Simulation summary

crystal & system & functional & remark & ¹⁷O C_Q [MHz] \\
\hline
low-density amorphous structure of InGaZnO$_{4}$ at 4.75 grams per cubic centimetre & O atom (bonded to 2 In and 1 Ga at 1.90 to 2.07 Å), pristine structure from quench run 8 & LAK on r2SCAN geometries & such values missed their lab check; a learned potential made the glass & 4.94 \\